First-principles data

Within r2SCAN+rVV10, F2 adsorbed on the hydroxylated α-Al2O3 (0001) surface (15.3 bridging OH nm⁻²) (coverage 0.73 per nm², reacted: split into F (on O) and HF (with H from the surface, unbound), 1 F-F bond opened) is found to have a shortest bond from adsorbate F to surface O of 1.45 Å, a shortest bond from adsorbate F to surface H of 1.01 Å and a shortest hydrogen bond (F-H···O, from the adsorbate's H to the acceptor) of 1.40 Å.